First-principles data

Compound	Case	Theory	Remark	Frenkel-Kontorova shear soliton energy [eV/nm]	Tensile domain wall energy (Frenkel-Kontorova model) [eV/nm]	Tensile soliton width (Frenkel-Kontorova model) [nm]
a bilayer of α-In2Se3-type Al2Te3 (fourfold side down) on α-In2Se3-type Al2Te3 (fourfold side up) sliding from AcBbA BcCaB to AcBbA CaAbC stacking	sites lettered from the bottom, anions in capitals	optB86b-vdW	not checked against measurements; sensitive to the choice of valence shells	0.703	1.227	7.07